Compound; System; Method; Remark; Permittivity between fields of ±1 MV/cm (along b); Polarization induced by 1 MV/cm (along b, in the stiffer sense) [μC/cm²]; Energy density stored at 1 MV/cm (along b, in the stiffer sense) [J/cm³]; Polarization induced by 1 MV/cm (along b, in the softer sense) [μC/cm²]; Energy density stored at 1 MV/cm (along b, in the softer sense) [J/cm³]
BaTiO3-based perovskite alloy with 4 La on the Ba sublattice and 4 Ga on the Ti sublattice per 8 formula units; single special quasirandom structure, zero stress, SG Cc, pseudocubic a ≤ b ≤ c, monodomain, 0 K, clamped; DFT (PBEsol); "the same calculation in r2SCAN+rVV10 missed its lab check; the cell is polar, so this may be a frozen ferroelectric's response"; 75.4; 6.11; 2.87; 7.06; 3.37